With r2SCAN meta-GGA, we obtain for orthorhombic In3N2Sc7 in Cmmm a plasma frequency of 2.07 eV, a square root of the mean-square Fermi velocity of 2.54 ×10⁵ m/s, an interconnect figure of merit ρλ of 30.2 ×10⁻¹⁶ Ω m², a smallest intraband plasma frequency of 1.75 eV, a maximum plasma frequency of 2.35 eV and a resistivity scaling figure of merit ρλ for the best axis of 24.2 ×10⁻¹⁶ Ω m². With r2SCAN meta-GGA, we obtain for monoclinic AuCu3Pt in C2/c a plasma frequency of 6.20 eV, a square root of the mean-square Fermi velocity of 8.11 ×10⁵ m/s, an interconnect figure of merit ρλ of 10.7 ×10⁻¹⁶ Ω m², a smallest intraband plasma frequency of 5.92 eV, a maximum plasma frequency of 6.37 eV and a resistivity scaling figure of merit ρλ for the best axis of 10.3 ×10⁻¹⁶ Ω m².